First-principles data

3C-SiC (F-43m) with As on 3.12% of the Si sites (1.5×10²¹ cm⁻³), periodic array of neutral dopants, at the undoped r2SCAN lattice, no spin-orbit coupling | r²SCAN (remark: not checked against measurements) | E_F − E_C (undoped host with the same number of electrons in jellium): 0.644 eV
InGaZnO4 (R3m) with Ce on 25% of the In sites (3.1×10²¹ cm⁻³), crystal with Ga and Zn in separate layers, periodic array of neutral dopants, at the undoped r2SCAN lattice, no spin-orbit coupling | LAK on r²SCAN geometries (remark: not checked against measurements; dopant states pin the Fermi level, so the carrier count is an estimate) | E_F relative to the CB edge (undoped host, rigid bands, equal number of added electrons): 0.650 eV | DOS at the Fermi level in the rigid-band approximation (undoped host, same electron density): 1e+21 per eV per cm³
hexagonal MoSe₂ (2H, P63/mmc) with 12.5% Re occupancy of the Mo site (2.0×10²¹ Re atoms/cm³), bulk layered crystal, periodic array of neutral dopants, at the undoped r2SCAN+rVV10 lattice, no spin-orbit coupling | TASK on r²SCAN+rVV10 geometries (remark: not checked against measurements; the sampled k-points may miss some valleys) | E_F − E_C (undoped host with the same number of electrons in jellium): 0.178 eV
bismuth-doped silicon (Fd-3m) with a substitutional dopant concentration of 7.7×10²⁰ cm⁻³ (1.56 at.%), periodic array of neutral dopants, at the undoped r2SCAN lattice, no spin-orbit coupling | TASK on r²SCAN geometries (remark: not checked against measurements) | E_F relative to the CB edge (undoped host, rigid bands, equal number of added electrons): 0.247 eV | DOS at the Fermi level in the rigid-band approximation (undoped host, same electron density): 5.8e+21 per eV per cm³
Sb-doped 3C-SiC (F-43m) with 3.12% of the Si sites substituted (1.5×10²¹ cm⁻³), periodic array of neutral dopants, at the undoped r2SCAN lattice, no spin-orbit coupling | LAK on r²SCAN geometries (remark: not checked against measurements) | E_F − E_C (undoped host with the same number of electrons in jellium): 0.631 eV
InAs (F-43m) with Sn replacing 3.7% of the In atoms (6.6×10²⁰ cm⁻³), periodic array of neutral dopants, at the undoped r2SCAN+rVV10 lattice, no spin-orbit coupling | r²SCAN (remark: not checked against measurements; the sampled k-points may miss some valleys) | E_F − E_C (undoped host with the same number of electrons in jellium): 1.343 eV
SiGe (F-43m) with Bi replacing 3.7% of the Ge atoms (8.7×10²⁰ cm⁻³), ordered alloy, periodic array of neutral dopants, at the undoped r2SCAN lattice, no spin-orbit coupling | r²SCAN (remark: not checked against measurements) | E_F relative to the CB edge (undoped host, rigid bands, equal number of added electrons): 0.260 eV | DOS at the Fermi level in the rigid-band approximation (undoped host, same electron density): 5.3e+21 per eV per cm³
Ti-doped InGaZnO₄ (R3m, 11.1% of Zn sites substituted, 1.4×10²¹ cm⁻³), crystal with Ga and Zn in separate layers, periodic array of neutral dopants, at the undoped r2SCAN lattice, no spin-orbit coupling | HSE06 on r²SCAN geometries (remark: not checked against measurements) | E_F − E_C (undoped host with the same number of electrons in jellium): 1.374 eV
crystalline GaAs (F-43m) containing 6.25 Ge_Ga impurities per hundred Ga sites (1.4×10²¹ cm⁻³), periodic array of neutral dopants, at the undoped r2SCAN lattice, no spin-orbit coupling | LAK on r²SCAN geometries (remark: not checked against measurements) | E_F relative to the CB edge (undoped host, rigid bands, equal number of added electrons): 0.701 eV | DOS at the Fermi level in the rigid-band approximation (undoped host, same electron density): 8.1e+21 per eV per cm³
crystalline GaAs (F-43m) containing 6.25 S_As impurities per hundred As sites (1.4×10²¹ cm⁻³), periodic array of neutral dopants, at the undoped r2SCAN lattice, no spin-orbit coupling | TASK on r²SCAN geometries (remark: not checked against measurements; the sampled k-points may miss some valleys) | E_F − E_C (undoped host with the same number of electrons in jellium): 0.802 eV
4H-SiC:P (P63mc, [P] = 1.3×10²¹ cm⁻³, 2.78% of Si sites), periodic array of neutral dopants, site beside 4 C (quasi-cubic), at the undoped r2SCAN lattice, site symmetry 3m, no spin-orbit coupling | r²SCAN (remark: not checked against measurements; another form is close in energy, and other methods may prefer it) | E_F relative to the CB edge (undoped host, rigid bands, equal number of added electrons): 0.378 eV | DOS at the Fermi level in the rigid-band approximation (undoped host, same electron density): 7.7e+21 per eV per cm³
InAs (F-43m) with Sn replacing 3.12% of the In atoms (5.6×10²⁰ cm⁻³), periodic array of neutral dopants, at the undoped r2SCAN+rVV10 lattice, no spin-orbit coupling | TASK on r²SCAN geometries (remark: not checked against measurements; the Fermi level is uncertain; the sampled k-points may miss some valleys) | penetration of the Fermi level into the conduction band: 1.244 eV
Nb-doped InGaZnO₄ (R3m, 25% of Zn sites substituted, 3.1×10²¹ cm⁻³), crystal with Ga and Zn in separate layers, periodic array of neutral dopants, at the undoped r2SCAN lattice, no spin-orbit coupling | r²SCAN (remark: not checked against measurements) | E_F − E_C (undoped host with the same number of electrons in jellium): 1.997 eV
C2/m β-Ga₂O₃ with 2.5% Si substitution on the Ga sublattice (9.5×10²⁰ dopants/cm³), periodic array of neutral dopants, site beside 4 O, at the undoped r2SCAN lattice, no spin-orbit coupling | TASK on r²SCAN geometries (remark: not checked against measurements) | E_F − E_C (undoped host with the same number of electrons in jellium): 0.976 eV
Nb-doped InGaZnO₄ (R3m, 11.1% of Ga sites substituted, 1.4×10²¹ cm⁻³), crystal with Ga and Zn in separate layers, periodic array of neutral dopants, at the undoped r2SCAN lattice, site symmetry m, no spin-orbit coupling | HSE06 on r²SCAN geometries (remark: not checked against measurements; another form is close in energy, and other methods may prefer it) | penetration of the Fermi level into the conduction band: 1.306 eV